DFT results

crystal; case; method; remark; result
unsupported 8-cation-layer Hf0.5Zr0.5O2 (100) slab cleaved from the tetragonal P42/nmc phase; 1 NH-for-O substitution(s) per 37 Å² surface cell on each side, layer-by-layer Hf/Zr ordering, indices of the 3.6 × 3.6 × 5.2 Å bulk cell; one-shot HSE06 on r2SCAN+rVV10 orbitals and geometries; "not checked against measurements; it may have no barrier to the lower form; sensitive to the arrangement of H; only metastable; the k-mesh can miss a band edge"; bulk-referenced electron affinity (average of the two surfaces) 1.27 eV
Pca2_1 ZrO2 (111) slab in vacuum (2 cation layers); polar c axis, 4 O replaced by 2 F apiece on each surface per 46 Å² cell, faces labeled by the as-cut polarization; r2SCAN+rVV10; "not checked against measurements; the film left that phase as it relaxed, and what it became depends on the search; the phase may yet survive in DFT; the k-mesh can miss a band edge"; E_vac − E_CBM at the negative polar face 5.19 eV
Pca2_1 HfO2 (101) slab in vacuum (5 cation layers); c as the polar axis, unpassivated; one-shot HSE06 on r2SCAN+rVV10 orbitals and geometries; "not checked against measurements; it may have no barrier to the lower form; only metastable; the k-mesh can miss a band edge"; E_vac − E_CBM(bulk) at the positive polar face 0.43 eV
free-standing rutile (P42/mnm) GeO2(001) slab with 10 cation layers; 2×2 surface unit cell, area 78 Å², HF adsorbed on both sides, 4 on each; one-shot HSE06 on r2SCAN+rVV10 orbitals and geometries; "not checked against measurements; sensitive to the arrangement of H; the k-mesh can miss a band edge"; bulk-referenced electron affinity (average of the two surfaces) 4.91 eV
free-standing rutile (P42/mnm) TiO2(110) slab with 6 cation layers; p(2×1), clean surfaces, 2 In on Ti sites plus 1 O vacancy per 38 Å², dopants one cation layer below the surface; one-shot HSE06 on r2SCAN+rVV10 orbitals and geometries; "not checked against measurements; one-shot gaps come out too wide in this compound; the k-mesh can miss a band edge"; "electron affinity E_ea of the film face nearer the dopant atoms 4.01 eV; electron affinity of the far surface 4.36 eV; theoretical band gap (counting any surface states) 3.92 eV"
a free-standing (110) film of 8 cation layers cut from cubic (fluorite, Fm-3m) CeO2; with 1 × (3 O replaced by 2 N) on each face per 42 Å² cell; one-shot HSE06 on r2SCAN+rVV10 orbitals and geometries; "not checked against measurements; one-shot gaps come out too wide in this compound; the k-mesh can miss a band edge"; "electron affinity referenced to the mean vacuum level of the two surfaces 0.93 eV; theoretical band gap (counting any surface states) 3.74 eV"
a free-standing (11-20) film of 9 cation layers cut from hexagonal (P-3m1) La2O3; indexed on a 3.9 × 3.9 × 6.1 Å cell, bare; r2SCAN+rVV10; "not checked against measurements; the k-mesh can miss a band edge"; bulk-referenced electron affinity (average of the two surfaces) 0.15 eV